Computed values

At the LC-ωPBE-D3(BJ)/SMD//B3LYP-D4 level, aqueous-phase scission of the tin–oxygen bond in Sn(OH)3-OSn(OH)3 (a molecular model for SnO2) by the F⁻ ion (3 extra explicit H2O, [etchant] = 1 M, incoming ligand coordinates to the metal first) (remark: this method missed its lab check; the change with temperature is unreliable; another path, with a much lower barrier, may be taken instead; the metal has fewer neighbors than in many solids, so may react far more easily than its film; the metal may hold too few waters; ωB97M-V's barriers on metals are below measured ones; forms with a further bridge, which can be much lower, were left out) shows a common logarithm of the transition-state theory (TST) rate per bond per second in 1 molar etchant at 80 °C of 7.0.

According to r2SCAN + a Boltzmann size-effect model, lead [No. 225] ((111) single crystal, in-plane transport perpendicular to [10-1], fully diffuse surface scattering (p = 0)) (remark: the phonons aren't converged; the lattice has imaginary phonons at 295 K in one or more functionals) has a film resistivity ρ at t = 5 nm, T = 295 K of 26.5 μΩ·cm, a film resistivity ρ at t = 10 nm, T = 295 K of 21.9 μΩ·cm and a film resistivity ρ at t = 20 nm, T = 295 K of 19.7 μΩ·cm.

At the binary-encounter-Bethe (BEB) theory on Hartree-Fock orbitals with an ωB97M-V threshold level, gaseous BiMe3 (name: trimethylbismuth) (remark: not checked against measurements) shows an electron-impact TICS at 70 eV of 14.1 Å², an electron-impact TICS at 100 eV of 13.3 Å², an electron-impact TICS at 200 eV of 10.1 Å², an electron-impact TICS at 500 eV of 5.71 Å² and an electron-impact TICS at 1000 eV of 3.41 Å².

At the PBE0-D3(BJ)//ωB97X-D3(BJ) level, the reaction ZnHI(g) + e⁻ → ZnI⁺(g) + H⁻(g) + e⁻ (remark: not checked against measurements) shows a thermodynamic threshold energy at 0 K of 10.86 eV.

According to ωB97M-V//ωB97X-D3(BJ), the gas-phase reaction IrO2Cl2⁻ → IrO2Cl⁻ + Cl (remark: not checked against measurements; unsure, as CCSD(T) disagrees) has a dissociation energy D_0 of 2.83 eV.

At the rev-vdW-DF2 level, atomic O adsorbed on Si-terminated ZrSi2(021) (axes c < a < b) shows a Bader charge on the adsorbate (net) of -1.45 e, a ΔWF on adsorption, 0.92 nm² per adsorbate of 0.01 eV and a wavenumber of the stiffest harmonic adsorbate mode of 580 cm-1.

According to DFT-r2SCAN, an O atom (of a hydroxyl; neighbours Ga at 1.92 Å (which has 4 O), In at 2.21 Å (5 O); H at 0.992 Å; 0.99 Å from the defect) at interstitial H (charge -1; as a hydroxyl; nearest metals Ga at 2.5 Å, Zn at 2.7 Å, In at 2.8 Å, In at 3.1 Å and In at 3.1 Å) in low-density amorphous InGaZnO4 (4.75 g/cm³) (remark: not checked against measurements; a learned potential made the glass; metals trap two of the electrons, and in HSE06 such forms are almost never as stable as charge +1; includes a lasting rearrangement of the glass; without the cell's charged background, about 0.2 eV higher per unit of positive charge; with the core hole its sign may differ) has an O 1s XPS binding energy shift (initial-state approximation) referenced to the mean of all O sites in the defect-free film of 0.81 eV and a change in the atom's initial-state O 1s binding energy on introducing the defect of 0.74 eV.

At the LAK on r2SCAN geometries level, a Ga atom (bonded to 4 O at 1.80 to 1.89 Å) (the lower in coupling of 2 such) in amorphous In-Ga-Zn oxide (In:Ga:Zn = 2:3:1) (defect-free, quenched sample 1) (remark: such values missed their lab check; a learned potential made the glass) shows a C_Q(⁷¹Ga) of 14.6 MHz.

At the r2SCAN+rVV10 level, a C atom (in CH3In; bonded to 3 H and In) of reacted InMe3 (split into CH3In (on Ni and Si) and 2 × CH3 (on Si)) on bare, unpassivated NiSi(010) (space group No. 62, Pnma setting, b shortest) (at a coverage of 0.89/nm²) (remark: the thin slab distorts; the surface is metastable, as it has a lower form; other products may be lower) shows a C-H bond distance of 1.09 angstrom, a C-In bond distance of 2.16 angstrom and a height above the topmost non-hydrogen atom of the adsorbate-free surface of 3.9 angstrom.

According to PBEsol ΔSCF on r2SCAN+rVV10 geometries, a surface Mo atom (bonded to 10 Mo, and to C and O of the adsorbate; level with the adsorbate-free surface's top heavy atom; one of 2 alike) beside intact adsorbed CoCp(CO)2 on pristine Mo(110) (at a coverage of 0.89/nm²) (remark: its lab check passed, but had no case like this) has a BE(Mo 3d5/2) relative to the Fermi edge with single-line experimental calibration of 227.90 eV and a binding energy offset of the molybdenum 3d5/2 photoemission peak from the substrate's own peak of 0.01 eV.

According to r2SCAN (VASP), O on P's site at the intrinsic stacking fault on (111) in InP [F-43m] (charge +1) has a Bader charge on O at the site closest to the fault plane of -1.1 e, a d_min(O–In) at the site closest to the fault plane of 2.358 angstrom, a distance of the O atom from its nominal position when occupying the site nearest the fault plane of 0.01 angstrom, a Bader charge on O in the bulk-like region far from the fault of -1.1 e, a d_min(O–In) far from the fault of 2.359 angstrom and an off-center displacement of O far from the fault of 0.01 angstrom.

According to scalar-relativistic r2SCAN, the He + Br system (two neutral atoms in free space) (lowest electronic state found, classical scattering, repulsive part of the potential, Br projectile on a stationary He target, lab-frame energy) (remark: not checked against measurements) has a nuclear stopping cross section at 2096 eV of 277 eV Å², a nuclear stopping cross section at 6289 eV of 407 eV Å², a nuclear stopping cross section at 20963 eV of 501 eV Å² and a nuclear stopping cross section at 62889 eV of 536 eV Å².

According to r2SCAN+rVV10, the reaction O-Hf(MeCp)2(OMe)* + H2O + H2O → O-Hf(MeCp)2(OH)* + MeOH + H2O (co-reactant's ligand exchange; following O-H* + Hf(MeCp)2Me(OMe) → O-Hf(MeCp)2(OMe)* + CH4; the grafted Hf is bonded to one O of the surface) on α-cristobalite SiO2(101) terminated by 4.9 non-geminal single silanol groups per nm² (1.63 nm² supercell) (remark: this method missed its lab check on barriers; a higher saddle may lie on the way) has an E_a (relative to the adsorbed state) of 0.84 eV, a ΔE_TS with reactants at infinite separation as reference of -0.42 eV, a ΔE‡_rev (adsorbed products) of 0.13 eV and an overall energy barrier including desorption (largest rise from any state to a later one) of 1.60 eV.

According to HISS, nitrogen incorporated in place of oxygen in an amorphous In-Ga-O network (In-to-Ga ratio of 1 to 1) (oxygen position formerly bound to one gallium (1.83 Å) and two indium atoms (2.09, 2.10 Å)) (remark: a learned potential made the glass; not checked against measurements, and a related check on crystals missed; a single hole may be bound too weakly; one site in one model) has a (0/−) thermodynamic transition level below the conduction band edge of 0.63 eV and an acceptor ionization energy (0/−) of 2.87 eV.

According to r2SCAN+SOC + Boltzmann transport with a constant mean free path, AgPt5Si [No. 123] (structure optimized with r2SCAN) (remark: not checked against measurements) has a transverse ordinary magnetoresistance Δρ/ρ_0 (three-axis mean, B × mean free path = 100 T·nm) of 1.5 %, a transverse ordinary magnetoresistance Δρ/ρ_0 (three-axis mean, B × mean free path = 1000 T·nm) of 42 %, a longitudinal orbital MR ratio [ρ(B) − ρ(0)]/ρ(0) at Bℓ = 100 T nm, three-axis mean of 0.51 % and a longitudinal orbital MR ratio [ρ(B) − ρ(0)]/ρ(0) at Bℓ = 1000 T nm, three-axis mean of 12 %.

At the rev-vdW-DF2 level, the reaction RuO(hfac)* → Ru(hfac)* + O* on Ru(0001) (hfac: hexafluoroacetylacetonate) (remark: this method missed its lab check) shows an E_a from the adsorbed reactant of 0.46 eV.